When monoclinic Sr2Ni4Mg3Zn3 (P2/m, #10) is calculated with PET-OMat-S (machine-learned potential) (remark: without LO-TO splitting), the highest optical phonon frequency at Γ is 340 cm^-1.